## a-InGaZnO₄, O atom (bonded to 1 In and 2 Ga; 3.67 Å from the defect) at an O vacancy (charge +2; the missing O was bonded to 1 In, 2 Ga and 1 Zn; nearest metals Ga at 2.3 Å, In at 2.4 Å, Ga at 2.5 Å, Ga at 2.8 Å and Zn at 2.9 Å)
r2SCAN results
remark: not checked against measurements; a learned potential made the glass; without the cell's charged background, about 0.2 eV higher per unit of positive charge; with the core hole its sign may differ
initial-state O 1s binding-energy shift (relative to its element's mean in the defect-free film): 0.53 eV
initial-state O 1s binding-energy shift (relative to the same atom without the defect): 0.02 eV